compound, space group, system, method, remark, result
V4MoCr3, Pmmm, "Mn substituting for Cr (14-fold site), 1 in 12", GGA-PBEsol, -, mean density of states in a window of roughly ±0.4 eV centred on EF 0.899 states/eV per atom
AlC₂V₃, #194, "neutral Al(V) defect (3-fold site), 48-atom cell, from the pure elements", HSE, doubtful: it includes the strain energy of another functional's geometry, energy of formation 1.71 eV
CaSSeSr, #160, "neutral V(Sr) defect, 28-atom cell, from the pure elements", MACE-MPA-0 (machine-learned potential), -, energy of formation 4.83 eV
Al₅Cu₂GaIr₈, #38, -, GGA-PBEsol, -, mean density of states in a window of roughly ±0.4 eV centred on EF 0.399 states/eV per atom; enthalpy of mixing ΔH_mix from the I4/mmm end members Ir₄CuGa₃ and Ir₄CuAl₃ 1.783 meV/atom
Mn2FeGa, Fm-3m, "(110) surface, 6.1 Å film", HSE, "doubtful: the cells may be in different spin or electronic states, so their differences needn't come from the stated change", net spin moment 2.44 μB per atom
ZnTe, P6422, "Mo substituting for Zn, 1 in 12", GGA-PBEsol, -, net spin magnetisation per cell 2 Bohr magnetons; largest atomic spin magnetic moment 1.503 Bohr magnetons
C54 Si₂Ti, #70, "Lu(Ti) defect, 1 in 12", r²SCAN, -, substitutional energy 1.50 eV
Hf₃S₂SeTe₃, #8, "neutral Te(S) defect (site 2 of 2), 27-atom cell, from the pure elements", MS0, doubtful: it includes the strain energy of another functional's geometry, energy of formation 1.30 eV
Cl₆Na₃Y, #148, -, GGA-PBEsol, -, isotropic shear modulus μ (Hill approximation) 9.33 GPa; Young's modulus E in the Hill approximation 24.51 GPa; C11 30.63 GPa; C12 14.58 GPa; C13 17.97 GPa; C33 36.97 GPa
Mo2CoNi, I4/mmm, "neutral Co-on-Mo antisite, 32-atom cell, from the pure elements", MACE-MPA-0 (machine-learned potential), -, energy of formation 0.22 eV
ZrTiO4, I41md, -, r²SCAN, -, unit-cell edge length a 6.696 Å; c lattice constant 6.219 Å
Cu₂GaZr, #225, "(110) slab, 6.5 Å film", DFT-LDA, -, work function φ 4.58 eV
Hf₃InTi₂, -, "thin (010)-oriented layer, about 13 Å thick ({110} on the underlying tetragonal axes), with Zr for the outermost Ti", GGA-PBEsol, -, net spin moment 0.09 μB per atom
CoCs₃H₆, #225, "(110) slab, 12.4 Å film", PBEsol+DMFT, -, largest persistent d-electron local moment in the paramagnet 0.018 Bohr magnetons; largest unscreened (instantaneous) d-shell local moment 1.193 Bohr magnetons
BiCu₂O₂Se₂Y, #99, "P(Se) defect (site 1 of 2), 1 in 8", DFT-LDA, doubtful: it includes the strain energy of another functional's geometry, substitutional energy 0.94 eV
AlInSc, #187, "(112̄0) slab, 9.3 Å film", WC, doubtful: it includes the strain energy of another functional's geometry, E_surf 1.02 J m-2